Simulation summary

Q: What does r2SCAN give for Ti substituting for Si at the (114)[1-10] symmetric tilt grain boundary in C11b MoSi2 (most stable site, one solute atom per 0.81 nm²)?
A: The nearest Si neighbour distance from the Ti solute is 2.45 angstrom, the nearest Mo neighbour distance from the Ti solute is 2.62 angstrom, the net Bader charge of the Ti solute is 1.25 e, the Hirshfeld magnetic moment of the Ti solute is 0.00 μB and the Voronoi volume of the Ti solute is 15.9 Å³.